Computed values

Task: estimate the PBEsol+D3 result for Ga_Si in orthorhombic Bi2SiO5 (Cmc2_1) (substituted fraction x = 1/4).
Answer: total spin moment per cell 1 μB and maximum atom-resolved spin moment 0.189 μB